We ran r²SCAN+rVV10 on a surface Co atom (bonded to 7 Si, and to Hf of the adsorbate; 0.6 Å below the adsorbate-free surface's top heavy atom; one of 3 alike) beside intact adsorbed Hf(NEtMe)4 on adsorbate-free CoSi2(111) cut to expose an intact Si-Co-Si sandwich layer (θ = 0.91 nm⁻²) and found that its shortest Co–Si bond length is 2.27 Å, its maximum Co–Si bond length is 2.34 Å and its Co–Hf bond length to the adsorbate is 3.25 Å.